When trigonal ordered NbS0.5Se0.5Te (P3m1, trigonal) (P3m1 order with 27% unlike pairs) is calculated with vdW-DF3-opt1 (remark: doubtful: it includes the strain energy of another functional's geometry), the energy relative to the P3m1 order with 8% unlike pairs is 10.03 meV/atom.